crystal & case & method & remark & solute segregation energy, referenced to a substitutional site in bulk RhAl (negative values favour segregation) [eV] \\
\hline
Nb substituting for Rh at the Σ5 (310)[001] symmetric tilt grain boundary in CsCl-type RhAl & substituting for Rh 1.3 Å from the boundary plane, one solute atom per 0.84 nm² & r2SCAN meta-GGA & not checked against measurements & -1.15 \\